First-principles data

Within r2SCAN with HSE06 band edges, the YSb/InGaAs₂ (001) metal-semiconductor junction (remark: this method failed a lab check: a barrier's change between two contacts on one III–V crystal; this method failed a lab check: a barrier's change between two nitrides or other such compounds on Si or Ge) is found to have a Schottky barrier to the conduction band of -0.42 eV and a Schottky barrier to the valence band of 0.94 eV.

the SiO₂ (100) (P4₁2₁2)/cubic Sc₂O₃ (110) heterointerface was studied in r2SCAN+rVV10 with HSE06 band edges, where its valence band discontinuity ΔEv (positive if higher in SiO₂) equals -0.89 eV and its conduction band discontinuity ΔEc (positive if higher in SiO₂) equals 0.98 eV.

Within r2SCAN+rVV10, monoclinic Al₂O₃ (100) with a tetragonal TaP (103) overlayer (remark: this method failed a lab check: work of separation) is found to have a work of separation W_sep of 0.38 J m⁻².

the BaSi/Si (001) metal-semiconductor junction, with Pd segregated at the interface was studied in r2SCAN with HSE06 band edges (remark: this method failed its lab check), where its Schottky barrier to the conduction band equals 0.50 eV and its Schottky barrier to the valence band equals 0.62 eV.